Simulation summary

When zinc blende ZnS (space group F-43m, No. 216) (-0.5% (001) biaxial strain) is calculated with CHGNet 0.3.0 (machine-learned potential), the energy relative to the unstrained structure is 0.197 meV/atom and the half-trace of the in-plane stress tensor (compression negative) is -0.434 GPa.